Calculated properties

## Nb$_5$Pd$_4$As$_4$, (110)-oriented film, thickness: approx. 7 Å
HSE06 hybrid DFT results
WF: 4.16 eV

## (10$\bar{1}$1) Zr$_6$Fe$_7$ surface (space group R$\bar{3}$m), slab thickness = 12.7 Å
DFT (PBEsol) results
WF: 3.57 eV

## (101) PdAgSn$_4$ surface (space group P4/mmm), slab thickness = 15.1 Å
rev-vdW-DF2 results
WF: 4.28 eV

## TaPt (space group Pmma), (001) surface, 10.0 Å film
r²SCAN+rVV10 results
WF: 4.20 eV